First-principles data

Q: What does EV93 give for Zn4Rh5Si in P4/mmm?
A: The electronic density of states near the Fermi level (within about 0.2 eV) is 0.402 states/eV per atom.